Computed values

## Gd2S2Te (P-3m1)
HSE06 results
computed band gap: 2.4 eV

## NbPt2Ta5 (P-4m2)
r2SCAN results
bulk modulus B: 236 GPa

## Zn2TaMoO6 (P21/m)
r2SCAN+U results
average Bader charge of Zn: 1.35 e
average Bader charge of Ta: 3.01 e
average Bader charge of Mo: 2.01 e
average Bader charge of O: -1.29 e

## Au8SbZn2 (C2/m)
r2SCAN results
colour parameter L*: 88
CIELAB a*: -1
CIE 1976 b* coordinate: 3
CIELAB chroma: 3

## V6FeCo (P4/mmm)
r2SCAN results
closest V–Co contact distance: 2.53 angstrom
closest V–Fe contact distance: 2.53 angstrom
dNN(V–V): 2.53 angstrom

## Ca2Pt3Zn (R-3m)
r2SCAN results
remark: metallic, and in good metals electrons carry most of the heat
κe (Wiedemann–Franz, 300 K): 49 W m-1 K-1
B/G: 2.34
longitudinal sound velocity: 4.20 km/s
transverse elastic wave velocity vt: 2.19 km/s
average sound speed v_avg: 2.45 km/s
θD: 276 K
minimal lattice thermal conductivity (k_min): 0.69 W m-1 K-1

## CuPd3Zn4 (P4/mmm)
r2SCAN results
plasma frequency ωp: 6.89 eV
Fermi velocity vF (rms): 9.87 ×10⁵ m/s
ρ0λ product: 10.9 ×10⁻¹⁶ Ω m²
smallest intraband plasma frequency: 6.67 eV
largest principal value of ωp: 7.31 eV
electrical resistivity times electron mean free path (ρ·λ) for transport along the best axis: 10.3 ×10⁻¹⁶ Ω m²

## HfCo2Pd (P4/mmm)
r2SCAN results
real part ε1 of the complex permittivity for 633 nm light: 22
Im(ε) at 633 nm: 29